Simulation summary

Task: estimate the DFT-PBEsol result for an fcc Cu bicrystal with substitutional Mn at its Σ5 (310)[001] symmetric tilt boundary (manganese at an areal density of one atom per 0.20 nm² of interface, tensile loading normal to the interface at 0 K, no transverse strain allowed, 40-site bicrystal with a minimum width of 3.6 Å and interfaces 12 Å apart) (remark: not checked against measurements; too small to tell from the scatter between runs).
Answer: change in the ideal tensile strength from the clean boundary's 9.4 %

Q: What does HSE06 + a hydrogenic model with r2SCAN's band mass give for cadmium at the gallium position (CdGa) in luzonite-type Ga3AlAs4 (atomically ordered alloy) (remark: not checked against measurements)?
A: The transition level above valence band (0/-1) is 0.04 eV and the transition level below conduction band (0/-1) is 1.63 eV.

Task: estimate the r2SCAN+rVV10 result for the reaction O-Ti(OtBu)3* + H2O → O-Ti(OH)(OtBu)2* + tBuOH (co-reactant's ligand exchange; following O-H* + Ti(OtBu)4 → O-Ti(OtBu)3* + tBuOH; the grafted Ti is bonded to one O of the surface) on α-cristobalite SiO2(101) surface with 4.9 single silanol groups/nm² (1.63 nm² supercell) (remark: so low a frequency is only rough).
Answer: lower bound on the transition state's imaginary frequency 155 cm-1

Task: estimate the HSE06 on r2SCAN geometries result for an In atom (neighbours O at 2.11, 2.14, 2.18 and 2.27 Å; H at 1.76 Å; nearest metal Zn at 2.91 Å; 1.76 Å from the defect) at an O vacancy holding two H (charge 0; as two H on metals; the missing O was bonded to 2 In and 2 Zn; nearest metals In at 2.0 Å, Zn at 2.0 Å, Zn at 2.2 Å, In at 2.7 Å and Ga at 3.3 Å) in amorphous InGaZnO4 generated with a cooling rate of 3 K/ps (remark: such values missed their lab check, which had only other elements; a learned potential made the glass; the sign means little, as η is near 1).
Answer: quadrupole coupling C_Q of ¹¹⁵In 404 MHz and field-gradient asymmetry η 0.94

Q: What does ωB97M-V/C-PCM//B3LYP-D4 give for Si–Si bond cleavage in the SiGe cluster model SiF3-Si(SiH3)2GeH3 by OH⁻ in aqueous solution (explicit solvation by 3 further H2O, 1 mol dm⁻³ etchant, by an associative mechanism) (remark: this method missed its lab check)?
A: The Gibbs energy of the first intermediate relative to the separated reactants (adduct, 25 °C) is -76.7 kJ/mol, the Gibbs energy of the second transition state relative to the separated reactants (Si-O forms, 25 °C) is -48.9 kJ/mol, the Gibbs energy of the second intermediate relative to the separated reactants (adduct, 25 °C) is -47.8 kJ/mol, the Gibbs energy of the third transition state relative to the separated reactants (Si-Si breaks, 25 °C) is -27.9 kJ/mol, the Gibbs energy of the third intermediate relative to the separated reactants (with the bond broken and a new group on the center, 25 °C) is -61.3 kJ/mol and the Gibbs energy of the fourth transition state relative to the separated reactants (H transfer, 25 °C) is -50.4 kJ/mol.

Task: estimate the CCSD(T)//ωB97X-D3(BJ) result for the dissociative (e,2e) reaction of gas-phase FeBr(CO)3 leading to neutral Fe(CO)3 and the Br⁺ ion (remark: not checked against measurements; some of this molecule's thresholds have a large triples correction; a ground state's spin is unsure; spin-contaminated).
Answer: thermochemical threshold energy at 0 K 14.78 eV

Q: What does RPBE//rev-vdW-DF2 give for SiH3SiH2SiH2 adsorbed on Si-terminated MnP-type RhSi(011) (axes b < a < c) precovered with 4.4 PF3 per nm² (1.58 nm² cell) (remark: the same calculation in rev-vdW-DF2 missed its lab check on clean surfaces)?
A: The formation energy (against SiH4(g) and H2(g)) is 0.91 eV and the change in adsorption energy from the clean surface (positive if weaker) is 1.38 eV.

Task: estimate the PBE0-D3(BJ)//ωB97X-D3(BJ) result for a reaction intermediate of HfH2(CH3O)2 + BH3 → HfH3(CH3O) + BH2OCH3 (ligand exchange, gas phase) (spin multiplicity 1, containing both the breaking and the forming bonds) (remark: not checked against measurements).
Answer: enthalpy at 298 K relative to the separated reactants -129.1 kJ/mol